Simulation summary

r²SCAN+rVV10 run on LaSb3S6 (P21/m, No. 11) finished: heat of formation = -0.87 eV/atom
DFT (r2SCAN) run on Sr3Mg6In5 (Immm, No. 71) finished: heat of formation = -0.36 eV/atom
DFT (r2SCAN) run on SmAgO2 (R-3m) finished: heat of formation = -2.38 eV/atom
DFT (r2SCAN) run on Rb2CdSnTe4 (I-42m) finished: heat of formation = -0.81 eV/atom
DFT (r2SCAN) run on antiperovskite Mn3ZnN (Pm-3m, No. 221) finished: heat of formation = -0.38 eV/atom
r²SCAN+rVV10 run on CdGa4Sb4Se (Imm2) finished: heat of formation = -0.28 eV/atom
DFT (r2SCAN) run on ZrNbN2 (P4/mmm, No. 123) finished: heat of formation = -1.52 eV/atom
r²SCAN+rVV10 run on As2S5 (Fdd2) finished: heat of formation = 0.14 eV/atom [experiment: As2S5 (phase not stated): formation enthalpy -35 kcal/mol (298 K)]
r²SCAN+rVV10 run on SrY2O2 (I4/mmm) finished: heat of formation = -2.54 eV/atom
DFT (r2SCAN) run on Er3Pt (Pnma, No. 62) finished: heat of formation = -0.81 eV/atom
DFT (r2SCAN) run on Sc2WO6 (P321, No. 150) finished: heat of formation = -3.21 eV/atom
DFT (r2SCAN) run on NaGd4S5 (I4/m, No. 87) finished: heat of formation = -2.20 eV/atom
r²SCAN+rVV10 run on Y4As3S (I4/mmm) finished: heat of formation = -1.99 eV/atom
DFT (r2SCAN) run on Co7Pt3 (C2/m, No. 12) finished: heat of formation = -0.08 eV/atom
DFT (r2SCAN) run on Be2PbSiP4 (I-4, No. 82) finished: heat of formation = -0.25 eV/atom
DFT (r2SCAN) run on Mg2Al4Si5O18 (Cccm, No. 66) finished: heat of formation = -3.14 eV/atom [experiment: formation enthalpy -9134.5 kJ/mol (cordierite, 298.15 K)]
DFT (r2SCAN) run on Sc2(SO4)3 (R-3, No. 148) finished: heat of formation = -2.25 eV/atom [experiment: formation enthalpy -881 kcal/mol, or -2.247 eV/atom (298 K, solution calorimetry)]
r²SCAN+U run on Li3CrO4 (Pmn21, No. 31) finished: heat of formation = -2.17 eV/atom
DFT (r2SCAN) run on Sr2MgOsO6 (I4/m, No. 87) finished: heat of formation = -2.49 eV/atom
DFT (r2SCAN) run on Mg3SeS2 (C2/c, No. 15) finished: heat of formation = -1.60 eV/atom
DFT (r2SCAN) run on MgZnSi2As4 (I-4) finished: heat of formation = -0.34 eV/atom
HSE06+D3 run on BiSbS3 (Pnma, No. 62) finished: heat of formation = -0.37 eV/atom
DFT (r2SCAN) run on Ni3As2 (Pm, No. 6), ISPIN = 1 finished: heat of formation = -0.18 eV/atom
DFT-PBEsol run on Mg3Pd4Bi (R-3m, No. 166) finished: heat of formation = -0.59 eV/atom